| Crystal | System | Theory | Remark | Result |
|---|---|---|---|---|
| regular Hf atom (as a self-trapping site) near the interface of HfO2/SiO2 on Si(001) | 2.8 Å into the amorphous HfO2 from interface 3, the second interface of SiO2 with HfO2, at a site bonded to 5 O, Fermi level at the VBM of Si | HISS | one site in one model; not checked against measurements | formation energy from the neutral site as built (charge 0) 0.00 eV |
| ordinary Si-Si bond close to the interface of SiO₂ with Si₀.₇₅Ge₀.₂₅(001) coherently strained to Si | 1.5 Å into the Si0.75Ge0.25 from interface 1, at a site bonded to 1 O + 3 Si, Fermi level at the VBM of Si0.75Ge0.25 | hybrid DFT (HSE06) | one site in one model; not checked against measurements | formation energy from the neutral site as built (charge +2) 1.68 eV; formation energy from the neutral site as built (charge 0) 0.00 eV |
| regular O atom (as a self-trapping site) near the interface of amorphous HfO2 on amorphous SiO2 | 4.6 Å into the amorphous HfO2 from interface 2, at a site bonded to 2 Hf, Fermi level at the VBM of amorphous HfO2 | DFT (r2SCAN) | one site in one model; not checked against measurements | formation energy from the neutral site as built (charge 0) 0.00 eV |